Simulation summary

crystal  space group  system  functional  remark  result
β-Ga2O3  C2/m  interstitial Co  HSE06  a lower state may be missing; this method missed its lab check on levels  zero phonon line (electron capture at charge +3) 3.04 eV; relaxation energy (electron capture at charge +3) 1.08 eV; emission peak if radiative (electron capture at charge +3) 1.96 eV; emission width at 300 K (electron capture at charge +3) 0.68 eV
cubic yttrium(III) oxide  Ia-3  interstitial ruthenium atom  DD-RSH-CAM  a lower state may be missing; this method missed its lab check on levels  zero phonon line (electron capture at charge +3) 4.47 eV; relaxation energy (electron capture at charge +3) 1.03 eV; mean phonon energy (electron capture at charge +3) 62 meV; lower bound on the Huang Rhys factor (electron capture at charge +3) 16.6; classical barrier to nonradiative capture (electron capture at charge +3) 2.86 eV; emission peak if radiative (electron capture at charge +3) 3.44 eV
Ge1 Si3  P-4m2  substitutional silver impurity at the germanium site, an ordered alloy  HSE06  this method missed its lab check on levels  zero phonon line (hole capture at charge -1) 0.56 eV; relaxation energy (hole capture at charge -1) 0.13 eV; mean phonon energy (hole capture at charge -1) 31 meV; lower bound on the Huang Rhys factor (hole capture at charge -1) 4.2; classical barrier to nonradiative capture (hole capture at charge -1) 0.36 eV; emission peak if radiative (hole capture at charge -1) 0.43 eV
α-quartz germanium oxide  P3_121  interstitial titanium atom  HSE06  a lower state may be missing; this method missed its lab check on levels  zero phonon line (hole capture at charge +1) 3.49 eV; relaxation energy (hole capture at charge +1) 1.11 eV; mean phonon energy (hole capture at charge +1) 81 meV; lower bound on the Huang Rhys factor (hole capture at charge +1) 13.8; classical barrier to nonradiative capture (hole capture at charge +1) 1.27 eV; emission peak if radiative (hole capture at charge +1) 2.38 eV
2H-tungsten(IV) selenide  -  substitutional boron impurity at the selenium site  DD-RSH-CAM  -  zero phonon line (electron capture at charge 0) 1.24 eV; relaxation energy (electron capture at charge 0) 0.09 eV; mean phonon energy (electron capture at charge 0) 50 meV; lower bound on the Huang Rhys factor (electron capture at charge 0) 1.9; classical barrier to nonradiative capture (electron capture at charge 0) 3.53 eV; emission peak if radiative (electron capture at charge 0) 1.14 eV
Al7 In1 N8  Cm  substitutional antimony impurity at the indium site, an ordered alloy  HSE06  a charge may not be stable  zero phonon line (hole capture at charge +1) 3.20 eV; relaxation energy (hole capture at charge +1) 1.10 eV; mean phonon energy (hole capture at charge +1) 73 meV; lower bound on the Huang Rhys factor (hole capture at charge +1) 15.0; classical barrier to nonradiative capture (hole capture at charge +1) 1.01 eV; emission peak if radiative (hole capture at charge +1) 2.10 eV
B-tantalum(V) oxide  -  substitutional sodium impurity at the tantalum site  DD-RSH-CAM  -  zero phonon line (electron capture at charge -3) 3.02 eV; relaxation energy (electron capture at charge -3) 2.15 eV; mean phonon energy (electron capture at charge -3) 62 meV; lower bound on the Huang Rhys factor (electron capture at charge -3) 34.7; classical barrier to nonradiative capture (electron capture at charge -3) 0.09 eV
beta-Si3N4  P63/m  Nb on Si's site  DD-RSH-CAM  this method missed its lab check on levels  zero phonon line (electron capture at charge +1) 3.79 eV; relaxation energy (electron capture at charge +1) 0.74 eV; mean phonon energy (electron capture at charge +1) 115 meV; lower bound on the Huang Rhys factor (electron capture at charge +1) 6.4; classical barrier to nonradiative capture (electron capture at charge +1) 3.17 eV; emission peak if radiative (electron capture at charge +1) 3.06 eV
CdI2-type hafnium(IV) sulfide  -  substitutional arsenic impurity at the hafnium site  HSE06  may be too shallow; a less sure level; this method missed its lab check on levels  zero phonon line (electron capture at charge 0) 1.48 eV; relaxation energy (electron capture at charge 0) 0.36 eV; mean phonon energy (electron capture at charge 0) 34 meV; lower bound on the Huang Rhys factor (electron capture at charge 0) 10.8; classical barrier to nonradiative capture (electron capture at charge 0) 0.86 eV; emission peak if radiative (electron capture at charge 0) 1.12 eV
tetragonal lead titanium oxide  -  substitutional ruthenium impurity at the titanium site  HSE06  -  zero phonon line (hole capture at charge -1) 1.96 eV; relaxation energy (hole capture at charge -1) 0.89 eV; mean phonon energy (hole capture at charge -1) 70 meV; classical barrier to nonradiative capture (hole capture at charge -1) 0.32 eV; emission peak if radiative (hole capture at charge -1) 1.07 eV; emission width at 300 K (hole capture at charge -1) 0.63 eV
zinc blende gallium monoarsenide  -  substitutional phosphorus impurity at the gallium site  HSE06  -  zero phonon line (electron capture at charge +2) 0.69 eV
zinc blende aluminium arsenide  F-43m  substitutional titanium impurity at the aluminum site  r²SCAN with HSE06 band edges  this method missed its lab check on levels  zero phonon line (electron capture at charge +1) 1.08 eV; relaxation energy (electron capture at charge +1) 0.16 eV; mean phonon energy (electron capture at charge +1) 41 meV; lower bound on the Huang Rhys factor (electron capture at charge +1) 3.8; classical barrier to nonradiative capture (electron capture at charge +1) 1.37 eV; emission width at 300 K (electron capture at charge +1) 0.23 eV
anosovite-type tritantalum pentanitride  -  interstitial chromium atom  r²SCAN with HSE06 band edges  a lower state may be missing  zero phonon line (electron capture at charge +3) 1.16 eV; relaxation energy (electron capture at charge +3) 0.82 eV; mean phonon energy (electron capture at charge +3) 46 meV; lower bound on the Huang Rhys factor (electron capture at charge +3) 17.7; classical barrier to nonradiative capture (electron capture at charge +3) 0.04 eV
Al7 Ga1 N8  Cm  substitutional sodium impurity at the gallium site, an ordered alloy  DD-RSH-CAM  -  zero phonon line (electron capture at charge -1) 3.48 eV; relaxation energy (electron capture at charge -1) 0.77 eV; mean phonon energy (electron capture at charge -1) 78 meV; lower bound on the Huang Rhys factor (electron capture at charge -1) 9.9; classical barrier to nonradiative capture (electron capture at charge -1) 2.39 eV; emission peak if radiative (electron capture at charge -1) 2.71 eV
corundum (aluminium oxide)  -  substitutional cerium impurity at the aluminum site  HSE06  not checked against measurements  zero phonon line (electron capture at charge +1) 4.27 eV; relaxation energy (electron capture at charge +1) 1.15 eV; mean phonon energy (electron capture at charge +1) 96 meV; lower bound on the Huang Rhys factor (electron capture at charge +1) 12.0; classical barrier to nonradiative capture (electron capture at charge +1) 2.11 eV; emission peak if radiative (electron capture at charge +1) 3.11 eV
zinc blende ZnSe  F-43m  substitutional zirconium impurity at the zinc site  DD-RSH-CAM  -  zero phonon line (hole capture at charge +1) 1.59 eV; relaxation energy (hole capture at charge +1) 0.35 eV; mean phonon energy (hole capture at charge +1) 26 meV; lower bound on the Huang Rhys factor (hole capture at charge +1) 13.3; classical barrier to nonradiative capture (hole capture at charge +1) 1.13 eV; emission peak if radiative (hole capture at charge +1) 1.25 eV
monoclinic ZrO2  P21/c  interstitial As  r²SCAN with HSE06 band edges  a lower state may be missing  zero phonon line (hole capture at charge -3) 3.85 eV; relaxation energy (hole capture at charge -3) 0.94 eV; mean phonon energy (hole capture at charge -3) 51 meV; lower bound on the Huang Rhys factor (hole capture at charge -3) 18.2; classical barrier to nonradiative capture (hole capture at charge -3) 2.27 eV; emission width at 300 K (hole capture at charge -3) 0.59 eV
cubic strontium titanium oxide  -  substitutional tungsten impurity at the titanium site  DD-RSH-CAM  a charge may not be stable  zero phonon line (hole capture at charge +1) 3.86 eV; relaxation energy (hole capture at charge +1) 1.12 eV; mean phonon energy (hole capture at charge +1) 92 meV; lower bound on the Huang Rhys factor (hole capture at charge +1) 12.2; classical barrier to nonradiative capture (hole capture at charge +1) 1.67 eV; emission peak if radiative (hole capture at charge +1) 2.74 eV
BN (boron nitride)  F-43m  substitutional fluorine impurity at the nitrogen site  HSE06  -  zero phonon line (hole capture at charge +1) 3.86 eV; relaxation energy (hole capture at charge +1) 0.40 eV; mean phonon energy (hole capture at charge +1) 116 meV; lower bound on the Huang Rhys factor (hole capture at charge +1) 3.5; classical barrier to nonradiative capture (hole capture at charge +1) 7.41 eV; emission peak if radiative (hole capture at charge +1) 3.46 eV
Al7 N8 Sc1  Cm  substitutional silver impurity at the scandium site, an ordered alloy  HSE06  -  zero phonon line (electron capture at charge -1) 2.76 eV; relaxation energy (electron capture at charge -1) 0.55 eV; mean phonon energy (electron capture at charge -1) 83 meV; lower bound on the Huang Rhys factor (electron capture at charge -1) 6.6; classical barrier to nonradiative capture (electron capture at charge -1) 2.22 eV; emission peak if radiative (electron capture at charge -1) 2.21 eV
2H-molybdenum(IV) sulfide  P6_3/mmc  substitutional phosphorus impurity at the molybdenum site  r²SCAN+rVV10 with HSE06 band edges  this method missed its lab check on levels  zero phonon line (electron capture at charge 0) 1.06 eV; relaxation energy (electron capture at charge 0) 0.05 eV; emission width at 300 K (electron capture at charge 0) 0.12 eV
diamond-cubic germanium  -  interstitial molybdenum atom  HSE06  an unsure finite-size correction; a lower state may be missing; this method missed its lab check on levels  zero phonon line (hole capture at charge 0) 0.39 eV; relaxation energy (hole capture at charge 0) 0.10 eV; emission peak if radiative (hole capture at charge 0) 0.29 eV; emission width at 300 K (hole capture at charge 0) 0.17 eV
2H-molybdenum(IV) selenide  P6_3/mmc  substitutional chlorine impurity at the selenium site  DD-RSH-CAM  not converged with the cell's size; this method missed its lab check on levels  zero phonon line (hole capture at charge 0) 0.89 eV; relaxation energy (hole capture at charge 0) 0.15 eV; mean phonon energy (hole capture at charge 0) 28 meV; lower bound on the Huang Rhys factor (hole capture at charge 0) 5.5; classical barrier to nonradiative capture (hole capture at charge 0) 0.89 eV; emission peak if radiative (hole capture at charge 0) 0.74 eV
4H-carborundum  -  interstitial chromium atom  r²SCAN with HSE06 band edges  a lower state may be missing  zero phonon line (electron capture at charge +2) 1.93 eV; relaxation energy (electron capture at charge +2) 0.30 eV; mean phonon energy (electron capture at charge +2) 95 meV; lower bound on the Huang Rhys factor (electron capture at charge +2) 3.1; classical barrier to nonradiative capture (electron capture at charge +2) 2.25 eV; emission width at 300 K (electron capture at charge +2) 0.41 eV